Relaxed structures from a DFT study of B on Al's site at the As core of the 90° Shockley partial in AlAs (F-43m)

They can include metastable forms and reference structures, such as a clean host or a free molecule. Learned potentials proposed many of the starting structures, and made any amorphous part.

The defect in the dipole's cell (Al287As288B, charge +2), relaxed in r2SCAN:
576
Lattice="19.6482 -19.728 0.0167 22.0094 19.728 -0.0284 0 0 16.0645" pbc="T T T"
Al 22.736 -16.023 0.016
As 15.69 -13.554 0.01
As 22.634 -13.563 0.009
Al 18.014 -12.732 0.009
As 10.988 -10.293 0.019
As 17.981 -10.269 0.005
Al 20.304 -9.452 0.004
As 20.341 -6.988 0.002
As 27.221 -7 0.002
Al 22.66 -6.16 0.001
Al 29.529 -6.22 0.021
Al 8.617 -6.139 0.015
As 29.585 -3.759 0.015
As 8.532 -3.67 0.017
As 22.789 -3.696 -0.003
Al 3.814 -2.871 0.01
Al 18.213 -2.88 -0.003
Al 1.1 0.416 0.011
As 21.195 2.878 -0.006
As 35.511 2.857 0.015
Al 23.531 3.716 -0.006
Al 37.826 3.718 -0.014
Al 16.681 3.756 -0.002
As 30.674 6.031 0.015
As 16.742 6.196 0.005
As 23.636 6.173 -0.001
Al 32.99 6.941 -0.004
Al 19.046 7.007 -0.001
Al 25.97 6.983 0.004
As 12.155 9.437 -0.01
As 26.003 9.448 -0.001
As 19.06 9.459 0.003
Al 14.458 10.229 0.031
Al 21.365 10.286 -0.006
Al 28.335 10.26 0.009
As 21.32 12.746 -0.012
As 28.307 12.733 -0.007
Al 16.706 13.519 -0.015
Al 23.63 13.565 -0.014
As 3.446 -0.422 0.077
Al 7.985 0.427 0.064
Al 30.686 3.521 0.065
As 14.427 12.672 0.077
Al 31.889 -2.998 0.165
Al 14.078 0.637 0.164
As 32.394 -0.541 0.417
Al 11.519 0.644 1.532
As 34.657 -0.569 1.676
As 12.253 -3.609 1.87
As 28.841 -0.482 1.949
Al 24.372 0.431 1.943
Al 39.298 0.432 1.947
As 10.964 2.983 1.938
As 16.991 -16.842 2.012
Al 19.302 -16.016 2.019
As 19.178 -13.559 2.016
As 26.065 -13.522 1.995
Al 14.484 -12.768 2.019
Al 21.487 -12.737 2.016
As 14.479 -10.286 2.013
As 21.451 -10.278 2.011
As 28.335 -10.265 1.998
Al 16.815 -9.457 2.016
Al 30.649 -9.51 2.009
Al 9.828 -9.428 2.029
Al 23.756 -9.448 2.012
As 30.637 -7.079 2.015
As 16.859 -6.984 2.017
As 23.785 -6.991 2.008
As 9.838 -6.93 2.02
Al 19.197 -6.168 2.012
Al 26.094 -6.184 2.007
Al 12.188 -6.101 1.956
As 5.037 -3.678 2.025
As 19.332 -3.702 2.014
As 26.19 -3.723 2.002
Al 35.111 -2.989 1.979
Al 14.681 -2.857 1.978
Al 21.674 -2.862 2.004
Al 28.497 -2.938 2.017
As 15.195 -0.427 2.047
As 22.018 -0.41 1.986
Al 17.514 0.424 2.005
As 4.233 2.866 2.002
As 17.757 2.876 2.005
As 24.697 2.878 1.993
Al 34.215 3.59 2.013
Al 20.073 3.713 2.005
Al 27.07 3.676 2.003
Al 6.485 3.762 1.973
Al 13.238 3.828 2.001
As 27.145 6.142 2.007
As 34.155 6.082 2.002
As 20.175 6.17 2.007
As 13.295 6.251 2.008
Al 29.504 6.912 2.03
Al 8.705 7.027 1.96
Al 15.608 7.003 2.017
Al 22.49 7.003 2.007
As 15.612 9.442 2.033
As 29.521 9.409 2.011
As 22.521 9.464 2.005
Al 17.906 10.274 2.009
Al 24.842 10.286 2.005
As 17.857 12.73 2.002
As 24.812 12.752 1.997
Al 20.152 13.558 1.994
Al 27.135 13.581 2.002
As 20.027 16.017 1.973
Al 22.318 16.851 1.976
As 21.98 19.306 1.979
Al 32.915 -6.263 2.106
Al 7.359 -2.803 2.057
Al 4.654 0.423 2.056
As 32.855 -3.813 2.226
As 7.053 -0.348 2.182
As 31.792 2.765 2.158
Al 31.102 0.398 2.349
As 11.818 -0.422 3.739
Al 35.704 0.425 3.845
Al 11.179 -2.812 3.934
As 38.093 -0.416 3.9
Al 27.712 0.413 3.911
As 20.454 -16.855 4.025
Al 22.75 -16.026 4.032
As 15.683 -13.569 4.021
As 22.633 -13.57 4.024
Al 18.009 -12.744 4.022
Al 24.925 -12.738 4.019
As 10.993 -10.286 4.034
As 17.982 -10.28 4.019
As 24.884 -10.289 4.017
Al 20.303 -9.458 4.019
Al 27.183 -9.488 4.01
Al 13.318 -9.42 4.015
As 27.181 -7.051 4.016
As 20.344 -6.996 4.016
As 13.341 -6.927 3.995
Al 29.495 -6.335 4.024
Al 22.66 -6.163 4.015
Al 15.699 -6.138 4.02
Al 8.681 -6.038 4.032
As 29.488 -3.918 4.009
As 15.803 -3.661 4.026
As 22.787 -3.702 4.011
As 36.255 -3.741 4.011
As 8.707 -3.513 4.039
Al 3.796 -2.879 4.023
Al 18.19 -2.864 4.018
Al 25.106 -2.877 4.008
As 3.468 -0.422 4.028
As 25.406 -0.422 3.982
Al 1.13 0.42 3.995
Al 14.09 0.43 4.044
Al 20.913 0.427 4.018
As 28.217 2.835 4.035
As 14.332 2.885 3.977
As 21.203 2.879 4.011
As 35.458 2.864 4.003
As 7.561 3.009 4.007
Al 16.635 3.71 4.01
Al 23.542 3.711 4.005
Al 37.803 3.698 3.982
Al 9.84 3.819 3.979
As 16.725 6.162 4.021
As 23.649 6.174 4.011
As 9.854 6.252 3.964
Al 32.994 6.95 4.017
Al 12.151 7.039 4.01
Al 19.031 6.99 4.013
Al 25.984 6.993 4.014
As 19.052 9.445 4.013
As 12.148 9.47 4.017
As 26.023 9.466 4.011
Al 14.459 10.236 4.038
Al 21.358 10.277 4.012
Al 28.36 10.292 4.013
As 21.313 12.737 4.002
As 28.361 12.785 4.004
Al 16.709 13.527 4.014
Al 23.622 13.559 4.001
As 23.497 16.018 3.986
Al 18.863 16.86 3.969
As 18.551 -0.414 4.051
Al 30.63 3.606 4.149
As 30.655 6.089 4.078
As 14.433 12.674 4.072
Al 31.696 -3.033 4.259
Al 8.037 0.613 4.285
As 31.211 -0.613 4.739
Al 10.363 0.639 5.385
As 28.912 -0.613 5.779
As 34.807 -0.473 5.907
Al 39.293 0.422 5.924
As 10.976 2.959 5.942
As 16.965 -16.852 6.02
Al 19.285 -16.028 6.029
As 19.17 -13.568 6.032
As 26.063 -13.521 6.043
Al 14.518 -12.731 6.03
Al 21.481 -12.746 6.032
As 14.495 -10.26 6.019
As 21.445 -10.286 6.029
As 28.336 -10.265 6.021
Al 23.75 -9.456 6.023
Al 30.644 -9.49 6.045
Al 9.83 -9.422 6.042
Al 16.829 -9.447 6.025
As 16.87 -6.98 6.018
As 23.775 -7.002 6.025
As 9.841 -6.926 6.038
Al 19.206 -6.165 6.023
Al 26.084 -6.208 6.025
Al 12.188 -6.092 6.021
As 26.163 -3.756 6.023
As 5.009 -3.712 6.024
As 19.342 -3.702 6.017
As 12.248 -3.596 6.023
Al 28.473 -3.03 6.005
Al 21.684 -2.864 6.022
Al 35.12 -2.936 6.022
Al 7.321 -2.829 6.033
As 22.033 -0.414 6.024
Al 24.367 0.438 6.013
As 4.224 2.871 6.032
As 17.743 2.871 6.021
As 24.682 2.886 6.023
Al 20.068 3.707 6.019
Al 27.04 3.697 6.024
Al 34.277 3.693 6.047
Al 6.486 3.762 6.039
Al 13.249 3.768 5.968
As 13.29 6.206 6.003
As 20.171 6.167 6.022
As 27.136 6.159 6.031
As 34.201 6.156 6.024
Al 8.708 7.023 5.986
Al 15.595 6.998 6.025
Al 22.49 6.994 6.019
As 15.604 9.442 6.045
As 29.513 9.446 6.035
As 22.518 9.456 6.019
Al 17.906 10.258 6.02
Al 24.84 10.273 6.019
As 17.866 12.709 6.012
As 24.8 12.737 6.01
Al 20.153 13.561 6.007
Al 27.124 13.555 6.009
As 20.027 16.024 5.982
Al 22.321 16.856 5.991
As 22.003 19.315 5.968
As 30.638 -7.056 6.054
Al 32.938 -6.286 6.105
Al 14.66 -2.835 6.057
As 6.792 -0.418 6.14
As 15.012 -0.378 6.149
Al 4.496 0.412 6.084
Al 17.408 0.426 6.061
Al 29.481 6.966 6.064
As 32.902 -3.848 6.189
As 31.947 2.826 6.175
Al 32.59 0.447 6.467
As 10.346 -0.396 7.705
Al 10.858 -2.822 7.949
Al 27.992 0.413 7.942
Al 35.967 0.406 7.867
Al 9.871 3.797 7.948
As 20.438 -16.857 8.041
Al 22.733 -16.024 8.048
As 15.687 -13.56 8.041
As 22.633 -13.563 8.042
Al 18.012 -12.737 8.042
Al 24.917 -12.697 8.036
As 17.982 -10.271 8.038
As 24.897 -10.249 8.034
Al 20.304 -9.452 8.037
Al 13.326 -9.444 8.032
Al 27.204 -9.447 8.027
As 13.368 -6.967 8.009
As 20.344 -6.987 8.036
As 27.227 -6.995 8.035
Al 15.718 -6.164 8.03
Al 22.664 -6.158 8.035
Al 8.616 -6.139 8.049
As 36.272 -3.787 8.012
As 8.53 -3.67 8.05
As 15.852 -3.699 8.026
As 22.801 -3.692 8.031
Al 3.809 -2.872 8.043
Al 18.217 -2.877 8.03
Al 25.128 -2.861 8.028
As 18.579 -0.43 8.024
As 25.59 -0.417 7.963
As 38.267 -0.43 7.971
Al 20.91 0.428 8.019
As 35.482 2.836 8.034
As 7.635 2.886 8.021
As 21.198 2.88 8.029
As 28.255 2.854 8.014
As 14.357 3.034 8.018
Al 23.536 3.716 8.031
Al 37.807 3.707 8.014
Al 16.681 3.759 8.028
As 9.855 6.23 7.989
As 16.741 6.199 8.033
As 23.639 6.173 8.033
Al 12.157 7.007 8.013
Al 19.045 7.012 8.03
Al 25.974 6.983 8.042
Al 32.994 6.962 8.035
As 12.154 9.44 8.024
As 26.004 9.447 8.034
As 19.057 9.465 8.035
Al 21.364 10.288 8.026
Al 28.336 10.258 8.05
As 21.315 12.749 8.02
As 28.307 12.732 8.028
Al 16.717 13.495 8.023
Al 23.626 13.566 8.018
As 23.504 16.027 8.006
Al 18.88 16.834 8.002
As 10.991 -10.277 8.054
Al 29.535 -6.208 8.055
As 29.603 -3.742 8.052
As 3.438 -0.423 8.112
Al 1.089 0.413 8.05
Al 7.982 0.427 8.095
Al 30.647 3.622 8.139
As 30.66 6.102 8.074
Al 14.455 10.236 8.058
As 14.425 12.68 8.103
Al 14.077 0.638 8.195
Al 31.92 -3.013 8.262
As 32.473 -0.607 8.772
Al 11.517 0.644 9.565
As 34.774 -0.612 9.756
As 12.252 -3.609 9.902
As 16.985 -16.845 10.043
As 19.177 -13.56 10.049
As 26.065 -13.521 10.027
Al 21.487 -12.737 10.049
As 14.48 -10.286 10.045
As 21.454 -10.277 10.044
As 28.336 -10.263 10.031
Al 16.816 -9.457 10.048
Al 30.648 -9.506 10.044
Al 23.758 -9.445 10.045
As 16.86 -6.984 10.049
As 23.792 -6.987 10.042
Al 19.199 -6.166 10.044
Al 26.101 -6.177 10.041
Al 12.187 -6.101 9.99
As 19.336 -3.7 10.046
As 26.206 -3.716 10.038
Al 35.147 -3.04 10.039
Al 14.68 -2.857 10.01
Al 21.679 -2.86 10.035
As 28.906 -0.473 10.024
As 22.037 -0.409 10.019
Al 17.513 0.426 10.035
Al 24.401 0.427 9.978
Al 39.292 0.43 10.019
As 4.232 2.867 10.034
As 17.756 2.878 10.035
As 24.704 2.877 10.031
As 10.964 2.983 9.97
Al 34.214 3.591 10.049
Al 20.072 3.716 10.036
Al 27.079 3.67 10.049
Al 6.485 3.763 10.005
Al 13.238 3.828 10.033
As 27.148 6.138 10.048
As 34.156 6.082 10.033
As 20.173 6.173 10.038
As 13.295 6.25 10.039
Al 8.705 7.029 9.993
Al 15.608 7.002 10.045
Al 22.489 7.004 10.039
As 22.519 9.466 10.037
Al 17.906 10.273 10.047
Al 24.841 10.286 10.039
As 24.81 12.752 10.03
Al 20.152 13.558 10.032
Al 27.134 13.581 10.036
As 20.025 16.017 10.021
Al 22.317 16.851 10.017
As 21.977 19.306 10.031
Al 19.298 -16.017 10.05
Al 14.485 -12.768 10.05
Al 9.828 -9.428 10.07
As 30.641 -7.073 10.05
As 9.838 -6.929 10.056
As 5.035 -3.678 10.057
Al 28.515 -2.925 10.057
Al 7.358 -2.804 10.09
As 15.194 -0.427 10.078
Al 4.651 0.423 10.088
Al 29.503 6.916 10.102
As 15.613 9.44 10.057
As 29.52 9.412 10.062
As 17.857 12.729 10.051
Al 32.93 -6.29 10.154
As 7.05 -0.349 10.214
As 31.794 2.775 10.193
As 32.886 -3.852 10.306
Al 31.148 0.412 10.575
As 11.819 -0.423 11.771
Al 35.651 0.428 11.915
As 24.889 -10.282 12.05
Al 27.189 -9.478 12.043
Al 13.315 -9.428 12.048
As 20.345 -6.995 12.048
As 27.195 -7.036 12.049
As 13.339 -6.933 12.027
Al 22.661 -6.162 12.047
As 22.789 -3.701 12.042
Al 18.188 -2.865 12.048
Al 25.109 -2.876 12.041
Al 11.178 -2.813 11.966
As 25.428 -0.424 12.024
As 38.053 -0.417 11.973
Al 1.134 0.421 12.037
Al 20.911 0.427 12.042
Al 27.742 0.407 11.974
As 14.331 2.885 12.009
As 21.201 2.879 12.041
As 35.47 2.869 12.03
As 7.56 3.009 12.038
Al 16.634 3.71 12.04
Al 23.541 3.711 12.037
Al 37.81 3.701 12.015
Al 9.839 3.818 12.011
As 23.647 6.174 12.043
As 9.854 6.251 11.995
Al 12.15 7.036 12.041
Al 19.03 6.989 12.046
Al 25.982 6.992 12.05
As 19.052 9.444 12.049
As 12.149 9.465 12.048
As 26.022 9.465 12.044
Al 21.357 10.277 12.045
As 21.313 12.737 12.038
As 28.359 12.788 12.039
Al 23.622 13.559 12.035
As 23.499 16.018 12.023
Al 18.861 16.863 12.02
As 20.455 -16.853 12.056
Al 22.751 -16.023 12.063
As 15.682 -13.569 12.054
As 22.635 -13.567 12.056
Al 18.008 -12.743 12.055
Al 24.927 -12.734 12.051
As 10.992 -10.301 12.069
As 17.982 -10.28 12.052
Al 20.304 -9.458 12.051
Al 29.509 -6.31 12.059
Al 15.697 -6.141 12.052
Al 8.681 -6.038 12.067
As 29.513 -3.882 12.052
As 15.801 -3.663 12.057
As 36.253 -3.732 12.095
As 8.707 -3.513 12.071
Al 3.796 -2.878 12.056
As 3.47 -0.421 12.064
As 18.549 -0.414 12.079
Al 14.09 0.43 12.076
As 28.238 2.826 12.08
As 30.67 6.031 12.138
As 16.724 6.161 12.051
Al 32.992 6.93 12.057
Al 14.466 10.212 12.073
Al 28.357 10.295 12.055
As 14.448 12.643 12.111
Al 16.709 13.53 12.069
Al 30.682 3.521 12.243
Al 31.729 -3.013 12.334
Al 8.039 0.612 12.315
As 31.31 -0.564 13.008
Al 10.365 0.639 13.416
As 28.938 -0.595 13.869
As 16.865 -6.986 14.049
As 19.336 -3.705 14.047
Al 28.471 -3.014 14.045
Al 21.677 -2.866 14.05
As 22.02 -0.415 14.049
As 34.561 -0.365 13.96
Al 24.349 0.44 14.035
Al 39.287 0.427 13.964
As 10.976 2.958 13.975
Al 20.065 3.705 14.049
Al 13.249 3.766 14
As 13.291 6.204 14.035
Al 8.707 7.021 14.018
As 24.802 12.737 14.042
Al 20.156 13.562 14.043
Al 27.123 13.558 14.042
As 20.031 16.025 14.024
Al 22.323 16.858 14.028
As 21.998 19.317 14.006
As 16.972 -16.847 14.053
Al 19.291 -16.024 14.061
As 19.172 -13.565 14.064
As 26.063 -13.521 14.075
Al 14.503 -12.754 14.063
Al 21.483 -12.743 14.064
As 14.487 -10.278 14.051
As 21.447 -10.283 14.061
As 28.334 -10.268 14.052
Al 16.821 -9.455 14.057
Al 23.751 -9.454 14.055
Al 30.642 -9.498 14.075
Al 9.829 -9.431 14.074
As 30.635 -7.064 14.084
As 23.777 -6.999 14.057
As 9.84 -6.932 14.07
Al 32.944 -6.33 14.135
Al 19.201 -6.169 14.054
Al 26.086 -6.203 14.057
Al 12.186 -6.097 14.053
As 26.163 -3.75 14.056
As 5.012 -3.71 14.056
As 12.248 -3.599 14.054
Al 35.057 -2.865 14.065
Al 7.323 -2.829 14.065
Al 14.658 -2.837 14.088
Al 4.503 0.414 14.115
Al 17.406 0.426 14.091
As 4.225 2.872 14.064
As 17.74 2.87 14.052
As 24.681 2.886 14.052
Al 34.283 3.628 14.087
Al 27.044 3.693 14.057
Al 6.486 3.762 14.07
As 34.185 6.105 14.057
As 20.169 6.164 14.053
As 27.136 6.156 14.063
Al 29.489 6.944 14.098
Al 15.597 6.991 14.06
Al 22.487 6.994 14.051
As 15.608 9.432 14.084
As 29.515 9.431 14.068
As 22.517 9.455 14.051
Al 17.907 10.256 14.058
Al 24.838 10.273 14.051
As 17.869 12.708 14.057
As 32.906 -3.904 14.225
As 6.797 -0.418 14.172
As 15.011 -0.379 14.181
As 32.052 2.52 14.247
B 32.577 0.362 14.448
As 10.349 -0.396 15.737
Al 35.896 0.427 15.886
As 13.366 -6.973 16.041
As 36.247 -3.753 16.03
Al 10.86 -2.823 15.981
As 25.541 -0.419 15.99
As 38.209 -0.425 15.982
Al 20.901 0.428 16.047
Al 27.923 0.415 15.964
As 28.254 2.845 16.042
Al 9.872 3.796 15.98
As 9.855 6.229 16.021
Al 12.158 7.004 16.045
As 23.511 16.025 16.036
Al 18.865 16.843 16.028
As 20.441 -16.855 16.073
Al 24.918 -12.698 16.068
As 24.895 -10.25 16.066
Al 13.322 -9.453 16.062
Al 27.201 -9.451 16.06
Al 15.715 -6.168 16.062
As 15.849 -3.703 16.057
Al 25.113 -2.864 16.057
As 18.573 -0.432 16.054
As 7.635 2.886 16.054
As 14.357 3.033 16.051
